Task: estimate the rev-vdW-DF2 result for SiH3 adsorbed on Mo(321) precovered with 3.0 (CH3)3CN per nm² (1.67 nm² cell) (remark: the layer has a lower arrangement that the search missed; the search may have missed a lower arrangement of the layer).
Answer: q$_{ads}$ (Bader) -0.65 e, work function shift upon adsorption 0.05 eV and highest adsorbate normal-mode frequency (harmonic approximation) 2070 cm^-1